First-principles data

orthorhombic BaNiSnGe₂ (Fmm2) / r2SCAN / density of states N(E) averaged over approximately E_F ± 0.4 eV 0.400 states/eV per atom
rock-salt scandium monoselenide, zinc at the scandium position (Zn_Sc), 1-in-16 replacement / r2SCAN / energy of substitution 2.28 eV
orthorhombic CoPt₃ (Pmmm), nickel at the cobalt position (Ni_Co), 1-in-8 replacement / PBEsol / density of states N(E) averaged over approximately E_F ± 0.4 eV 1.292 states/eV per atom / spin polarization near E_F -23.45 % / M_tot per cell 21.54 Bohr magnetons / highest spin moment of any atom 1.998 Bohr magnetons
tetragonal LaNi₄Si₂ (I4/mcm) / r2SCAN+rVV10 / density of states N(E) averaged over approximately E_F ± 0.4 eV 0.611 states/eV per atom